Computed values

## Ru (P63/mmc), Cu-H pair (Cu on Ru's site and interstitial H), 96-site supercell, 1.89 Å apart, sharing 4 host neighbours, H beside 5 Ru
DFT-r2SCAN results
remark: not checked against measurements
binding energy (positive for attraction): 0.063 eV

## Mo (Im-3m), complex of an interstitial O atom and a substitutional P_Mo defect, 108 atoms in the defect-free supercell
RPBE on rescaled r2SCAN geometries results
remark: not checked against measurements; the interaction reaches far, so further shells and periodic images may matter
E_b of the most stable configuration found (E_b > 0 for attraction): 0.746 eV